First-principles data

With DFT-PBEsol, we obtain for monoclinic CGePb4Sn2 [Pm] a Pb-site bond distance averaged over the first neighbor shell of 3.146 Å.